Computed values

Calculations on lead hafnate (I4cm) with r2SCAN with spin-orbit coupling yield a single-axis share of the spin texture at the conduction band minimum in r²SCAN of 100 %, a r2SCAN spin splitting at the conduction band minimum of 4 meV, a single-axis spin fraction at the valence band edge in r²SCAN of 85 %, a VB-edge spin splitting Δ$_v$ from r2SCAN of 11 meV and a Rashba parameter at the conduction band minimum (r2SCAN) of 0.24 eV Å.